DFT results

We ran r2SCAN on InScSe₃ [P2₁/m] and found that its lowest ω_opt(Γ) (< 0 if imaginary) is 26.61 cm-1, its orientationally averaged electronic relative permittivity εr,∞ is 6.630 and its static refractive index n(0) averaged over directions is 2.575.
We ran PBEsol on Pt6CdAg3 [Pm] and found that its D_calc is 17.05 g/cm³, its ⟨dNN⟩ is 2.777 Å, its cell parameter a is 4.805 Å, its b-axis length is 2.791 Å, its lattice parameter c is 11.78 Å and its β (conventional cell) is 97.66 degrees.
We ran PBEsol on Ag₂Mg₂Ca [I4/mmm] (+1% (100) biaxial strain) and found that its volume per atom is 22.9 Å³/atom.
We ran r2SCAN+SOC on AgLa₂Si [Pmmm] and found that its volume per atom is 26.5 Å³/atom.